{"compound": "Nd3NiB3C3", "space_group": "P63/m, hexagonal", "method": "PBE", "volume [Å³ per atom]": 19}